- Ta5Mo (P4/mmm): r2SCAN+SOC density of states within about 0.2 eV of the Fermi level 1.119 states/eV per atom
- tetragonal CaSc<sub>2</sub>In<sub>3</sub> (#123): r2SCAN density of states within about 0.2 eV of the Fermi level 0.682 states/eV per atom, Drude plasma energy (mean over directions) 3.364 eV, Drude plasma energy (in the basal plane) 3.733 eV, Drude plasma energy (along c) 2.467 eV, resistivity times mean free path, ρλ (mean over directions) 19.89 10⁻¹⁶ Ω m², resistivity times mean free path, ρλ (in the basal plane) 16.26 10⁻¹⁶ Ω m²
- trigonal Ta<sub>2</sub>WSiC<sub>4</sub> (#156), -1.6% (0001) biaxial strain: r2SCAN+SOC density of states within about 0.2 eV of the Fermi level 0.453 states/eV per atom, energy relative to the unstrained cell 7.468 meV/atom, mean in-plane stress, positive in tension -5.940 GPa
- tetragonal YCr<sub>2</sub>GeSi (#107): LDA (remark: not the ground state) density of states within about 0.2 eV of the Fermi level 0.967 states/eV per atom, spin polarisation near the Fermi level 41.65 %, largest spin moment on one atom 0.472 μB
- tetragonal Pt<sub>2</sub>Rh<sub>3</sub>Al<sub>5</sub> (#123): PBEsol density of states within about 0.2 eV of the Fermi level 0.411 states/eV per atom
- hexagonal Zr<sub>2</sub>CdC (#194): MS2 density of states within about 0.2 eV of the Fermi level 0.652 states/eV per atom
- tetragonal Ti<sub>2</sub>VAg (#131): PBEsol density of states within about 0.2 eV of the Fermi level 0.907 states/eV per atom, shear modulus (Hill average) 71.11 GPa, Young's modulus (Hill average) 184.1 GPa, elastic constant C11 268.2 GPa, elastic constant C12 83.73 GPa, elastic constant C13 86.83 GPa
- orthorhombic V<sub>5</sub>Pb (#65): HSE12s density of states within about 0.2 eV of the Fermi level 0.543 states/eV per atom
- cubic ZrAuPdAl (#216): HSE06 density of states within about 0.2 eV of the Fermi level 0.336 states/eV per atom, mean Fermi velocity 7.059 10⁵ m/s
- BaLaRh2Ge2 (P4mm): HSE06 (remark: doubtful: it relaxed to a cell whose proportions differ from the given one's by over 8%) density of states within about 0.2 eV of the Fermi level 0.489 states/eV per atom, shear modulus (Hill average) 25.57 GPa, Young's modulus (Hill average) 60.50 GPa, elastic constant C11 123.4 GPa, elastic constant C12 43.70 GPa, elastic constant C13 18.56 GPa
- tetragonal V<sub>2</sub>Sn (#139): WC density of states within about 0.2 eV of the Fermi level 0.699 states/eV per atom, mean Fermi velocity 3.162 10⁵ m/s
- tetragonal VNi<sub>8</sub> (#139): PBEsol density of states within about 0.2 eV of the Fermi level 1.241 states/eV per atom, spin polarisation near the Fermi level -30.12 %, shear modulus (Hill average) 104.4 GPa, Young's modulus (Hill average) 273.1 GPa, elastic constant C11 405.0 GPa, elastic constant C12 106.1 GPa
- cubic IrAg<sub>3</sub> (#221): PBEsol (remark: doubtful) density of states within about 0.2 eV of the Fermi level 0.775 states/eV per atom, mean Fermi velocity 4.289 10⁵ m/s
- cubic MgLuScIn (#216), with the lattice vectors of MgLaScIn: HSE06 density of states within about 0.2 eV of the Fermi level 0.675 states/eV per atom, mean Fermi velocity 3.897 10⁵ m/s
- cubic Au<sub>2</sub>ZnGe (#225): HSE06 density of states within about 0.2 eV of the Fermi level 0.394 states/eV per atom, mean Fermi velocity 9.888 10⁵ m/s
- hexagonal Zr<sub>3</sub>Ru<sub>2</sub>NiGa<sub>3</sub> (#189): LDA density of states within about 0.2 eV of the Fermi level 0.631 states/eV per atom